Calculated properties

hybrid DFT (HSE06) predicts that rhombohedral HgGaN3O6 (space group No. 146) (remark: doubtful) has a hole effective mass (harmonic mean over directions) of 1.389 m_0.